With SevenNet-l3i5 (machine-learned potential), we obtain for hexagonal ScNb3Zr2 in P-62m a shear modulus (Hill average) of 20.21 GPa, a Young's modulus (Hill average) of 57.58 GPa, an elastic constant C11 of 150.4 GPa, an elastic constant C12 of 114.2 GPa, an elastic constant C13 of 112.6 GPa and an elastic constant C33 of 161.2 GPa.

Calculations on monoclinic CuBi2CrO6 in C2/m with PBEsol+SOC yield a density of states within about 0.2 eV of the Fermi level of 0.515 states/eV per atom, a largest spin moment on one atom of 1.937 μB and a largest orbital moment on one atom, in size of 0.035 μB.

Calculations on orthorhombic bismuth niobate in Cmc2_1 with GGA-PBEsol (remark: doubtful) yield an electron effective mass of 0.78 electron masses.

With PET-OMAD-S (machine-learned potential), we obtain for BaMgAu in P-6m2 a volume of 30.2 Å³ per atom.

With r²SCAN, we obtain for monoclinic CdGeAsSb in Cc ((100)-plane biaxial strain: -1%) a lowest optical phonon at the zone centre (negative if imaginary) of 39.27 cm⁻¹.

Calculations on In2Au2Sn in P-3m1 with GGA-PBEsol yield a lowest optical phonon at the zone centre (negative if imaginary) of 40.09 cm⁻¹.

Calculations on tetragonal TiTa2Nb3 in P4/mmm (in the TiTa2Mo3 lattice) with HSE yield a lowest optical phonon at the zone centre (negative if imaginary) of 52.10 cm⁻¹.

Calculations on hexagonal Zr3Ga in P6_3/mmc with HSE yield a lowest optical phonon at the zone centre (negative if imaginary) of 104.5 cm⁻¹.

Calculations on triclinic CsRbH2Se2 in P1 with GGA-PBEsol yield a highest zone-centre vibration of the computed cell of 2284 cm⁻¹ and an energy of mixing from CsHSe and RbHSe in the P-1 structure of 5.550 meV/atom.

Calculations on SnGe2C2 in Imm2 with r²SCAN (remark: without LO-TO splitting) yield a highest zone-center phonon of 737 cm⁻¹.

Calculations on trigonal MgTlSbCl6 in P312 with rMS-RPBEl yield a formation energy of -1.17 eV per atom.

Calculations on tetragonal Al5P2AsSb2 in I-4m2 with r²SCAN+SOC yield a hole mass (harmonic mean over directions) of 0.281 m_e.